compound; space group; theory; result
GdAg3Br6; C2; r2SCAN+rVV10; average volume per atom 27.9 Å3/atom
AuRh5Mn6; Immm; r²SCAN; magnetic moment 0.00 μ_B/atom
Nb5Ga3; I4/mcm; r²SCAN; "stiffness matrix element C11 339 GPa; stiffness matrix element C12 96.5 GPa; stiffness matrix element C13 104 GPa; stiffness matrix element C33 298 GPa; stiffness matrix element C44 56.3 GPa; stiffness matrix element C66 109 GPa"
Rb4H2ClF; P2/m; r2SCAN+rVV10; "Bader partial charge averaged over Rb sites 0.82 e; Bader partial charge averaged over H sites -0.77 e; Bader partial charge averaged over Cl sites -0.84 e; Bader partial charge averaged over F sites -0.89 e"
AlPdHf4; I422; r²SCAN; "unscreened Drude ħω_p 2.61 eV; unscreened plasma energy (minimum over polarisation directions) 2.06 eV; energy of the lowest-lying plasmon 7.20 eV; Q_LSP (−ε′/ε″) at 633 nm 0.49; αs (opaque sample) 37 %; visible light transmittance of a 10 nm film 29 %"
AlIr6Cr5; Immm; r²SCAN; "Ir–Al nearest-neighbor distance 2.54 Å; Cr–Ir nearest-neighbor distance 2.55 Å; nearest-neighbour spacing d(Cr–Cr) 2.69 Å"
AuSe2; P21/m; r²SCAN; "stiffness matrix element C11 26.7 GPa; stiffness matrix element C12 20.3 GPa; stiffness matrix element C13 15.6 GPa; stiffness matrix element C22 46.1 GPa; stiffness matrix element C23 16.9 GPa; stiffness matrix element C33 135 GPa"
Tm2Te5; Cmcm; r2SCAN+rVV10; "5d-projected local density of states at the Fermi level per eV per thulium atom 0.038; 5s-projected local density of states at the Fermi level per eV per tellurium atom 0.014; 5p-projected local density of states at the Fermi level per eV per tellurium atom 0.18"
MnCu3LiSe4; P-43m; r²SCAN; "average volume of lithium atoms by Bader partitioning 3.8 Å³; average volume of copper atoms by Bader partitioning 14.8 Å³; average volume of manganese atoms by Bader partitioning 11.6 Å³; average volume of selenium atoms by Bader partitioning 30.7 Å³"
VTaS; P21/c; r²SCAN; "electron occupation of the 5d subshell per tantalum atom 4.1; DOS-weighted average of E − EF over occupied Ta 5d states -2.62 eV; electron occupation of the 3d subshell per vanadium atom 4.1; DOS-weighted average of E − EF over occupied V 3d states -2.07 eV; electron occupation of the 3p subshell per sulfur atom 4.3; DOS-weighted average of E − EF over occupied S 3p states -6.63 eV"
Cs2NaInBr4; P2/m; r2SCAN+rVV10; "E_above_hull 86 meV/atom; cohesive energy (E_coh) 3.00 eV/atom; theoretical density 3.93 g/cm^3"
Cu2Pt3Y; P6/mmm; r²SCAN; "absorptive part of the interband relative permittivity at 3 eV 10; absorptive part of the interband relative permittivity at 5 eV 4.0"
AuTi5Sb3; P63/mcm; r²SCAN; "unscreened Drude ħω_p 2.51 eV; unscreened plasma energy (minimum over polarisation directions) 2.08 eV; energy of the lowest-lying plasmon 16.45 eV; Q_LSP (−ε′/ε″) at 633 nm 0.02; αs (opaque sample) 46 %; visible light transmittance of a 10 nm film 32 %"
(C6H8N2)(C6I2F4); P-1; r2SCAN+rVV10; "N-site Vzz -9.12 ×10²¹ V/m²; asymmetry parameter η of the N EFG tensor 0.42; N quadrupolar coupling constant CQ (absolute value) 4.51 MHz; highest ν_NQR(N) 3.85 MHz; I-site Vzz 130 ×10²¹ V/m²; asymmetry parameter η of the I EFG tensor 0.05"
Mn2Ti3NbP6O24; R3; r2SCAN+U; "E_above_hull 17 meV/atom; theoretical density 3.31 g/cm^3"
Cu5Pt6Rh; Immm; r²SCAN; average volume per atom 13.7 Å3/atom
AuAg3Sr; I4mm; r²SCAN; "elastic shear modulus 14.9 GPa; modulus of elasticity in tension 41.5 GPa; Poisson's ratio 0.39; theoretical density 8.83 g/cm^3; bulk modulus 61.8 GPa; elastic anisotropy (universal index) 0.87"
CeCsGeS4; P21/m; r2SCAN+rVV10; "Ge–S nearest-neighbor distance 2.19 Å; Ce–S nearest-neighbor distance 2.87 Å; Cs–S nearest-neighbor distance 3.45 Å"
Ni2Gd3; C2/m; r²SCAN; "400–700 nm absorption cross section per volume of a sphere in water in the small-particle limit 18 μm²/μm³; 700–1350 nm absorption cross section per volume of a sphere in water in the small-particle limit 5.8 μm²/μm³"
Na2AmO5B; Cmcm; r²SCAN; average volume per atom 12.4 Å3/atom
ScCuTe2; C2/m; HSE; "calculated smallest direct band-gap energy Eg,dir 0.88 eV; calculated band gap including spin-orbit coupling 0.48 eV; calculated direct gap Eg,dir with spin-orbit coupling included 0.63 eV"
In9Zn2Ca3; Immm; r²SCAN; "Zn-site Vzz 1.17 ×10²¹ V/m²; asymmetry parameter η of the Zn EFG tensor 0.29; Zn quadrupolar coupling constant CQ (absolute value) 3.46 MHz; highest ν_NQR(Zn) 1.02 MHz"
In5CoDy; P4/mmm; r²SCAN; average volume per atom 21.9 Å3/atom
PuNa3Br6; R3; r2SCAN+U; magnetic moment on the plutonium atom 4.81 μ_B
PuLi2RbCl6; R-3; r2SCAN+rVV10; "energy separation to the next valence band of the same spin 0.18 eV; energy offset to the valence-band maximum of the other spin channel 2.65 eV"
TaS2BrCl; P-1; r2SCAN with spin–orbit coupling; "SOC-induced valence-band spin splitting 0.00 meV; valence-band spin-splitting constant 0.00 eV Å; conduction-band spin splitting Δc 0.00 meV; k-linear conduction-band spin-splitting coefficient 0.00 eV Å"
Zn9Ir2Ca; I41/amd; r²SCAN; "plasma frequency 3.59 eV; r.m.s. Fermi speed 4.76 ×10⁵ m/s; interconnect figure of merit ρλ 19.9 ×10⁻¹⁶ Ω m²; lowest plasma frequency ωp 3.49 eV; maximum plasma energy ħω_p 3.80 eV; ρλ product along the best axis 18.3 ×10⁻¹⁶ Ω m²"
Al2Zn2YCa; P-3m1; r²SCAN; interband ε2 averaged over 800–2500 nm 28
HfFe2Ba3O9; P-3m1; r2SCAN+U; magnetic moment 0.53 μ_B/atom
Y4AsP2; Cmcm; r²SCAN; DOS-weighted average of E − EF over occupied P 3p states -3.24 eV
BiAu; P63/mmc; r2SCAN+rVV10; "R at λ = 450 nm 54 %; R at λ = 550 nm 54 %; R at λ = 633 nm 66 %; R at λ = 650 nm 68 %"
Pr2Pt2In; P4/mbm; r²SCAN; "plasma frequency 4.00 eV; r.m.s. Fermi speed 4.77 ×10⁵ m/s; interconnect figure of merit ρλ 16.1 ×10⁻¹⁶ Ω m²; lowest plasma frequency ωp 3.83 eV; maximum plasma energy ħω_p 4.33 eV; ρλ product along the best axis 15.1 ×10⁻¹⁶ Ω m²"